Simulation summary

Formula & Space group & Case & Theory & Remark & Surface formation energy [J m⁻²] \\
\hline
(001)-oriented CuO$_{8}$P$_{2}$Sr$_{2}$ surface & No. 12 & 12.6 Å film & HSE06 hybrid DFT & not the ground state & 0.38 \\
(100)-oriented ordered MgSe$_{0.8}$Te$_{0.2}$ surface & No. 119 & 6.4 Å film & HSE06 hybrid DFT & - & 0.47 \\
(010)-oriented GaPd$_{2}$Pt$_{3}$ surface & No. 12 & 4.2 Å film & HISS & doubtful: it includes the strain energy of another functional's geometry & 1.79 \\
(110)-oriented Ga$_{3}$RhSc$_{4}$ surface & No. 123 & 9.3 Å film & r2SCAN+SOC & doubtful: it includes the strain energy of another functional's geometry & 1.33 \\
(11$\bar{2}$0)-oriented AsCuMg surface & No. 156 & 4.1 Å film & PET-OMat-S (machine-learned potential) & - & 0.69 \\
(100)-oriented La$_{2}$Sn$_{2}$Sr surface & No. 127 & 13.5 Å film & r2SCAN meta-GGA & - & 1.06 \\
(110)-oriented Ru$_{2}$WZn surface & No. 225 & 6.4 Å film & BLYP & doubtful: it includes the strain energy of another functional's geometry & 1.87 \\
(110)-oriented ThSi2-type yttrium disilicide surface & - & 5.5 Å film & rev-vdW-DF2 & doubtful: it includes the strain energy of another functional's geometry & 0.99 \\
MnCr2TaO8 & Cmmm & (100) surface, 9.5 Å film & r2SCAN meta-GGA & not the ground state & 1.12 \\
(11$\bar{2}$0)-oriented CaHPZn surface & No. 186 & 6.0 Å film & r2SCAN meta-GGA & - & 0.83 \\
(010)-oriented AsGa$_{4}$N$_{2}$P surface & No. 8 & 5.3 Å film & r2SCAN meta-GGA & - & 0.53 \\
(100)-oriented Nb$_{2}$O$_{8}$TiW surface & No. 65 & 10.2 Å film & SCAN+rVV10 & doubtful: it includes the strain energy of another functional's geometry & 1.23 \\
Sr2Ag & Pnma & (100) surface, 8.8 Å film & rev-vdW-DF2 & doubtful: it includes the strain energy of another functional's geometry & 0.51 \\
(100)-oriented CsH$_{4}$KPd surface & No. 119 & 6.1 Å film & r2SCAN+D3(BJ)-ATM & doubtful: it includes the strain energy of another functional's geometry & 0.19 \\
(10$\bar{1}$0)-oriented Ti$_{5}$V$_{7}$ surface & No. 164 & 8.6 Å film & PET-OMat-S (machine-learned potential) & - & 1.90 \\
(110)-oriented CuMgNiY surface & No. 216 & 4.6 Å film & SevenNet-l3i5 (machine-learned potential) & - & 0.76 \\